Simulation summary

rev-vdW-DF2 predicts that the loss of one H atom from adsorbed NH3 to the Ir(111) surface, leaving NH2* and H*, at a NH precoverage of 5.8 per nm² (simulation cell of 1.03 nm² in the surface plane) (remark: this method missed its lab check on clean surfaces' barriers) has an activation barrier from the adsorbed reactant of 1.05 eV, a reverse activation barrier from the separately adsorbed products of 0.72 eV, an energy of the transition state relative to the gas-phase reactant of 0.39 eV and an energy of the transition state less that on the clean surface, both relative to the gas of 0.38 eV.